[LAK on r2SCAN geometries] a-InGaZnO₄ obtained at a quenching rate of 3 K ps⁻¹, O atom (bonded to 2 In, 1 Ga and 1 Zn at 1.98 to 2.26 Å), defect-free, quenched sample 4 (remark: such values missed their lab check; a learned potential made the glass): ¹⁷O QCC (C_Q) = 2.66 MHz